DFT results

crystal	space group	case	observed	theory	remark	result
Au2La2O10Ti3	Cmce	-	-	HSE06 hybrid DFT	-	volume per atom 13 Å3/atom
Sr2SnO4 (strontium orthostannate)	Pbam	-	-	HSE06 hybrid DFT	-	volume per atom 15 Å3/atom
MnGa3Nb11WO36	P1	-	-	r2SCAN meta-GGA	the magnetic order is undecided	maximum on-site magnetic moment 4.07 μ_B; spontaneous magnetization 0.09 T; magnetic energy difference ΔE = E_other − EFM (lowest-energy other order) 0.0 meV per magnetic atom
Al3F18KSi2	P-3m1	-	-	r2SCAN meta-GGA	-	volume per atom 16 Å3/atom
Tl2O3	Ia-3	no spin	Tl2O3 (Ia-3): formation enthalpy = -390.37 kJ/mol, or -0.80918 eV/atom (298 K)	HSE06 hybrid DFT	-	E_form -0.6 eV per atom
AcLaN12Y10	P4mm	-	-	r2SCAN meta-GGA	-	shear modulus of elasticity 91 GPa; Young's modulus E 219 GPa
HfPd3	P63/mmc	-	-	r2SCAN meta-GGA	-	shear modulus of elasticity 75 GPa; Young's modulus E 199 GPa
Na6O(CO3)2	R-3	(0001) surface	-	r2SCAN meta-GGA	-	specific surface energy 0.3 J/m²
CuInPt2Sn2Zr3	Imm2	-	-	r2SCAN meta-GGA	-	theoretical density 9.43 g/cc; energy above the convex hull of competing phases 13 meV/atom; E_coh per atom 5.45 eV per atom
FHInN	P21	-	-	HSE06+D3	-	calculated lowest direct bandgap 2.47 eV; theoretical density 5.26 g/cc
AlAsO4	P-1	-	-	r2SCAN meta-GGA	-	shear modulus of elasticity 68 GPa; Young's modulus E 172 GPa
La5Al3Ti3O18	P3	-	-	HSE06 hybrid DFT	-	theoretical density 5.95 g/cc; energy above the convex hull of competing phases 39 meV/atom
Ba5Hf12N18	P-31m	-	-	DFT-LDA	-	volume per atom 14 Å3/atom
In2Cr3O12	Ia-3d	interstitial Ag	-	r2SCAN meta-GGA	may include the filling of a band	Ag binding energy (one added atom) -0.43 eV
Ba7Ca8O16Pb	Pm	-	-	r²SCAN0	-	E_form -2.8 eV per atom
K8Ba8PaNb7S32	Pm	-	-	r2SCAN meta-GGA	-	volume per atom 30 Å3/atom